Q: What does r²SCAN ΔSCF on r²SCAN+rVV10 geometries give for a surface Zn atom (bonded to 4 O; 1.3 Å below the adsorbate-free surface's top heavy atom; one of 3 alike) beside intact adsorbed Si2H6 on hydroxylated (0001) surface of wurtzite ZnO with 5.6 bridging OH groups per nm² (coverage 0.92 per nm²) (remark: its lab check passed, but had no case like this; the slab has an unscreened polarization field; the slab's own field lowers the top's lines by roughly 0.2 eV against the substrate's; its calibration, in a metal, may not carry over; at best metastable, as a reacted form is lower; a bond of the surface opens)?
A: The EB(Zn 2p3/2) (adsorbate-free surface E_vac = 0, calibrated to one experimental line) is 1024.67 eV.